First-principles data

SrF$_{2}$ [No. 225], (211) facet, fluorite structure, 15.4 Å thick slab, relaxed (1×1) surface cell, cleaved between atomic planes 1.18 Å apart, Sr/F-terminated on both sides by r2SCAN meta-GGA (remark: the clean faces are a reconstruction, which may need heat to form; may be a surface state) → ionization energy from the highest occupied level 7.88 eV
TaLiO$_{3}$ [No. 161], (10$\bar{1}$1) facet, LiNbO$_{3}$ structure type, stepped 16.9 Å slab, surface cell 5.47 Å × 9.09 Å, γ = 86° by r2SCAN meta-GGA (remark: may depend on the slab's thickness; the slab may have begun to change phase, so it may depend on the thickness; may be a surface state) → lowest of the 2 distinct vacuum-referenced ionization energies 5.11 eV, IP (maximum of 2 distinct values) 6.83 eV